First-principles data

1. TaB₂ [P6/mmm], interstitial C diffusion, at the highest saddle for diffusion in three dimensions, C next to 3 B: r2SCAN (remark: the real crystal is probably full of vacancies, unlike this ideal one) lower C vibrational frequency ħω normal to the jump path in a rigid host lattice 103 meV, higher vibrational energy ħω of C perpendicular to the migration path (host atoms fixed) 104 meV